First-principles data

Q: What does B2GP-PLYP-D3(BJ)//ωB97X-D3(BJ) give for the gas-phase dissociative electron attachment e⁻ + MoCl3I → MoCl2I⁻ + Cl (remark: not checked against measurements)?
A: The thermochemical threshold energy at 0 K is 1.03 eV.

Task: estimate the PBE0-D3(BJ)//ωB97X-D3(BJ) result for the gas-phase ion-pair formation e⁻ + AlH3(py) → AlH3⁻ + pyridine⁺ + e⁻ (py: pyridine) (remark: not checked against measurements).
Answer: thermochemical threshold energy at 0 K 9.74 eV

Q: What does PBE0-D3(BJ)//ωB97X-D3(BJ) give for the gas-phase dissociative electron attachment e⁻ + Rh(CO)(CNMe) → Rh(CNMe)⁻ + CO (CNMe: methyl isocyanide) (remark: not checked against measurements)?
A: The thermochemical threshold energy at 0 K is 1.20 eV.

Task: estimate the r2SCAN-D4//ωB97X-D3(BJ) result for the gas-phase dissociative ionization e⁻ + InMe3(PMe3) → InMe2(PMe3) + CH3⁺ + 2 e⁻ (remark: not checked against measurements).
Answer: thermochemical threshold energy at 0 K 12.65 eV

Task: estimate the r2SCAN-D4//ωB97X-D3(BJ) result for the reaction PtOF2(g) + e⁻ → PtOF⁻(g) + F(g) (remark: not checked against measurements).
Answer: thermochemical threshold energy at 0 K -0.58 eV

Q: What does r2SCAN-D4//ωB97X-D3(BJ) give for the polar dissociation of an isolated SiH2FBr molecule to SiH2F⁺ and Br⁻ by electron impact (remark: not checked against measurements)?
A: The thermochemical threshold energy at 0 K is 9.01 eV.

Q: What does CCSD(T)//ωB97X-D3(BJ) give for the gas-phase ion-pair formation e⁻ + AlMe2(OH2) → AlMe(OH2)⁺ + CH3⁻ + e⁻ (remark: not checked against measurements)?
A: The thermochemical threshold energy at 0 K is 8.62 eV.

Q: What does PBE0-D3(BJ)//ωB97X-D3(BJ) give for the gas-phase dissociative ionization e⁻ + ReO2F2 → ReOF2⁺ + O + 2 e⁻ (remark: not checked against measurements; a ground state's spin is unsure)?
A: The thermochemical threshold energy at 0 K is 15.15 eV.

Q: What does ωB97M-V//ωB97X-D3(BJ) give for the gas-phase dissociative electron attachment e⁻ + SeMe(SiH3) → Se(SiH3) + CH3⁻ (remark: not checked against measurements)?
A: The thermochemical threshold energy at 0 K is 2.56 eV.

Q: What does B2GP-PLYP-D3(BJ)//ωB97X-D3(BJ) give for the gas-phase dissociative electron attachment e⁻ + AlEt2Cl → AlEt2 + Cl⁻ (remark: not checked against measurements)?
A: The thermochemical threshold energy at 0 K is 1.71 eV.

Q: What does B2GP-PLYP-D3(BJ)//ωB97X-D3(BJ) give for dissociative electron attachment to gas-phase POI2 yielding I⁻ and POI (remark: not checked against measurements)?
A: The thermochemical threshold energy at 0 K is -2.29 eV.

Q: What does ωB97M-V//ωB97X-D3(BJ) give for the gas-phase dissociative ionization e⁻ + HfCl2(NMe2)2 → HfCl2(NMe2) + NMe2⁺ + 2 e⁻ (remark: not checked against measurements; a ground state's spin is unsure; the ion is taken intact, though it has a lower isomer)?
A: The thermochemical threshold energy at 0 K is 12.97 eV.

Q: What does r2SCAN-D4//ωB97X-D3(BJ) give for the gas-phase dissociative ionization e⁻ + NEt2 → CH3CH2NCH2 + CH3⁺ + 2 e⁻ (parent molecule: diethylaminyl radical) (remark: not checked against measurements)?
A: The thermochemical threshold energy at 0 K is 11.22 eV.

Q: What does ωB97M-V//ωB97X-D3(BJ) give for the gas-phase ion-pair formation e⁻ + ReI → Re⁺ + I⁻ + e⁻ (remark: not checked against measurements; a ground state's spin is unsure)?
A: The thermochemical threshold energy at 0 K is 6.74 eV.

Q: What does B2GP-PLYP-D3(BJ)//ωB97X-D3(BJ) give for the gas-phase dissociative ionization e⁻ + Hguan → CH3CHNC(N(CH3)2)NHCH(CH3)2⁺ + CH3 + 2 e⁻ (parent molecule: N,N'-diisopropyl-N'',N''-dimethylguanidine) (remark: this method's mean absolute error is over its lab check's limit)?
A: The thermochemical threshold energy at 0 K is 7.72 eV.

Q: What does B2GP-PLYP-D3(BJ)//ωB97X-D3(BJ) give for the gas-phase dissociative ionization e⁻ + InCl2I → InClI⁺ + Cl + 2 e⁻ (remark: not checked against measurements)?
A: The thermochemical threshold energy at 0 K is 11.25 eV.